First-principles data

[DFT-r2SCAN] Sr3Ag2Ga9 (space group Immm), (012) surface: surface formation energy = 0.79 J m⁻²
[r2SCAN+rVV10] InAs2Te (space group P4/mmm), (113) facet (remark: perhaps lowered by a distortion): surface formation energy = 0.17 J m⁻²
[DFT-r2SCAN] Ta2MnOs (space group Fm-3m), (221) surface: surface formation energy = 2.76 J m⁻²
[r2SCAN+rVV10] Hg4Te3Se (space group I-42m), (110) facet: surface formation energy = 0.27 J m⁻²